DFT results

At the DD-PBE0 on HSE06 geometries level, Nb_Si in 4H-SiC (4H polytype, charge -1, spin 1, on the quasi-cubic site of Si, about C3v symmetry, nucleus: C with 3 Si at 1.83 to 1.84 Å and 1 Nb at 2.08 Å, 2.08 Å from the atom with the most spin, mean of 3 alike) shows an isotropic ¹³C hyperfine coupling a of -6.73 MHz, an axial ¹³C hyperfine coupling b (A∥ = a + 2b) of 1.18 MHz and a net spin on the atom (in its Voronoi cell) of 0.054 electrons. At the HSE06 level, Mn on C's site in C (Fd-3m) (charge +1, spin 1, about C3v symmetry, nucleus: C with 4 C at 1.53 to 1.55 Å, 3.91 Å from the atom with the most spin, mean of 12 alike) shows an isotropic ¹³C hyperfine coupling a of -1.30 MHz, an axial ¹³C hyperfine coupling b (A∥ = a + 2b) of -0.16 MHz, a net spin on the atom (in its Voronoi cell) of -0.005 electrons and a net p spin on the atom (in its PAW sphere) of -0.004 electrons.